DFT results

| compound | symmetry | case | method | density of states within about 0.4 eV of the Fermi level [states/eV per atom] |
|---|---|---|---|---|
| InGa5N5Sb | P3m1 | As substituting for N (site 3 of 5), 1 in 15 | PBEsol | 0.118 |
| HfTi₅C₃ | C2/m | - | r2SCAN+SOC | 0.604 |
| ScZrCoGe2 | C2/m | Ti substituting for Sc, 25% Ti | r2SCAN+rVV10 | 0.571 |
| La4AsTe3 | Cmmm | Br substituting for Te (site 2 of 2), 1 in 12 | r2SCAN | 0.543 |
| La₂PdCu₃Al₄ | C222 | - | r2SCAN | 0.614 |
| CsNaCd2Sb2 | P-3m1 | Bi substituting for Sb, 1 in 8 | r2SCAN | 0.096 |
| RuCo₅Al₆ | C2/m | - | PBEsol | 0.363 |
| Nb₂WMoSi₈ | Cmm2 | neutral H at an interstitial site (Hᵢ), 36 atoms per supercell | BEEF-vdW | 0.255 |